DFT results

With r2SCAN, we obtain for Co$_2$Ni$_3$In [#164] a density of 8.90 g/cm³, an energy above competing phases of 67 meV/atom, a cohesive energy of 4.32 eV/atom and a states at Fermi level of 0.71 per eV per atom.

Calculations on ordered Sr$_{0.6}$Ca$_{0.4}$O [#11] with r2SCAN yield a density of 4.45 g/cm³, an energy above competing phases of 27 meV/atom and a cohesive energy of 5.42 eV/atom.

Calculations on Cu$_2$TiO$_4$ [#1] with r2SCAN yield a density of 5.57 g/cm³, an energy above competing phases of 62 meV/atom and a cohesive energy of 5.21 eV/atom.

Calculations on AgGaTeI2 [Cm] with r2SCAN+rVV10 yield a density of 5.50 g/cm³, an energy above competing phases of 8 meV/atom and a cohesive energy of 2.72 eV/atom.

When LaInSe3 (hexagonal) is measured, the density is 5.78 g/cm³ (directly measured density, not X-ray). With r2SCAN+rVV10, we obtain for LaInSe3 [Cmcm] a density of 6.32 g/cm³, an energy above competing phases of 10 meV/atom and a cohesive energy of 4.51 eV/atom.

Calculations on Fe2Se3 [R-3c] with r2SCAN yield a density of 5.81 g/cm³ and a cohesive energy of 3.69 eV/atom.

Calculations on V$_9$Si$_8$O$_{23}$F$_4$ [#2] with r2SCAN+rVV10 yield a density of 3.68 g/cm³, an energy above competing phases of 26 meV/atom and a cohesive energy of 6.27 eV/atom.

With r2SCAN, we obtain for CrTe [#194] a density of 6.31 g/cm³, an energy above competing phases of 40 meV/atom, a cohesive energy of 3.24 eV/atom and a states at Fermi level of 0.42 per eV per atom.

With r2SCAN, we obtain for Mg$_2$ZrO$_4$ [#15] a density of 4.43 g/cm³, an energy above competing phases of 50 meV/atom and a cohesive energy of 6.18 eV/atom.

With r2SCAN, we obtain for Ba5(BO3)3Br [C2221] a density of 4.96 g/cm³, an energy above competing phases of -3 meV/atom and a cohesive energy of 6.10 eV/atom.

With r2SCAN, we obtain for VNiC [#28] a density of 6.92 g/cm³, an energy above competing phases of 58 meV/atom, a cohesive energy of 5.99 eV/atom and a states at Fermi level of 0.67 per eV per atom.

Calculations on GeSiS [#3] with r2SCAN+rVV10 yield a density of 3.42 g/cm³, an energy above competing phases of 148 meV/atom and a cohesive energy of 4.21 eV/atom.

Calculations on HfTa$_2$O$_7$ [#14] with r2SCAN+rVV10 yield a density of 9.25 g/cm³, an energy above competing phases of 21 meV/atom and a cohesive energy of 7.66 eV/atom.

Calculations on NiCuAuSe [#6] with r2SCAN+rVV10 yield a density of 10.99 g/cm³, an energy above competing phases of 118 meV/atom, a cohesive energy of 3.98 eV/atom and a states at Fermi level of 0.39 per eV per atom.

Calculations on Mg$_3$SnP$_2$Se$_2$ [#123] with r2SCAN+rVV10 yield a density of 4.21 g/cm³, an energy above competing phases of 173 meV/atom, a cohesive energy of 3.44 eV/atom and a states at Fermi level of 0.28 per eV per atom.

With r2SCAN, we obtain for Ba$_2$NiAs$_2$ [#71] a density of 6.08 g/cm³, an energy above competing phases of 96 meV/atom, a cohesive energy of 3.87 eV/atom and a states at Fermi level of 0.26 per eV per atom.

Calculations on Bi$_2$O(SeO$_3$)Se [#12] with r2SCAN+rVV10 yield a density of 7.04 g/cm³, an energy above competing phases of 135 meV/atom and a cohesive energy of 3.67 eV/atom.

With r2SCAN, we obtain for Ca$_3$ScAlSb$_4$ [#55] a density of 4.26 g/cm³, an energy above competing phases of 110 meV/atom and a cohesive energy of 3.61 eV/atom.

With r2SCAN+rVV10, we obtain for Ba2Bi2OSe4 [P212121] a density of 6.41 g/cm³, an energy above competing phases of 11 meV/atom and a cohesive energy of 4.11 eV/atom.

With r2SCAN, we obtain for CaFeIn3O4 [Pmmn] a density of 6.33 g/cm³, an energy above competing phases of 219 meV/atom, a cohesive energy of 4.35 eV/atom and a states at Fermi level of 0.16 per eV per atom.

Calculations on Cu$_2$ZrO$_4$ [#166] with r2SCAN yield a density of 5.33 g/cm³, an energy above competing phases of 318 meV/atom, a cohesive energy of 5.27 eV/atom and a states at Fermi level of 0.41 per eV per atom.

With r2SCAN+rVV10, we obtain for Co$_2$SnBr$_6$ [#107] a density of 4.46 g/cm³, an energy above competing phases of 169 meV/atom and a cohesive energy of 2.99 eV/atom.

Calculations on BaTi$_5$Al$_3$ [#129] with r2SCAN yield a density of 3.93 g/cm³, an energy above competing phases of 116 meV/atom, a cohesive energy of 4.24 eV/atom and a states at Fermi level of 0.55 per eV per atom.

With r2SCAN, we obtain for Sr$_3$ZrO$_5$ [#71] a density of 4.97 g/cm³ and a cohesive energy of 6.02 eV/atom.

Calculations on Fe$_4$CoBe$_{20}$Al$_5$ [#82] with PBEsol yield a density of 3.77 g/cm³, an energy above competing phases of 0 meV/atom and a states at Fermi level of 0.57 per eV per atom.

With r2SCAN, we obtain for Ca2LaGaS5 [Pnma] a density of 3.53 g/cm³, an energy above competing phases of 128 meV/atom and a cohesive energy of 4.77 eV/atom.

With r2SCAN+rVV10, we obtain for Li$_5$Hg$_4$PbSb$_3$ [#215] a density of 7.65 g/cm³, an energy above competing phases of 98 meV/atom, a cohesive energy of 2.01 eV/atom and a states at Fermi level of 0.08 per eV per atom.

Calculations on SrNi$_3$B$_3$ [#2] with r2SCAN yield a density of 5.41 g/cm³, an energy above competing phases of 62 meV/atom, a cohesive energy of 5.24 eV/atom and a states at Fermi level of 0.33 per eV per atom.

Calculations on Cu$_{10}$Fe$_2$Sc$_{11}$ZrO$_{25}$N [#6] with r2SCAN+U yield a density of 4.62 g/cm³ and an energy above competing phases of 60 meV/atom.

In experiments on Ga2Te3 (F-43m), the cohesive energy is 3.04 eV per atom (heats of formation). In experiments on Ga2Te3 (sphalerite, F-43m), the density is 5.75 g/cm³. With r2SCAN+rVV10, we obtain for Ga$_2$Te$_3$ [#63] a density of 5.25 g/cm³ and a cohesive energy of 2.96 eV/atom.

Calculations on CuNi$_4$O$_5$ [#139] with r2SCAN+U yield a density of 6.85 g/cm³.

Calculations on LaBiFe$_2$O$_6$ [#31] with r2SCAN yield a density of 7.56 g/cm³, an energy above competing phases of 14 meV/atom and a cohesive energy of 5.38 eV/atom.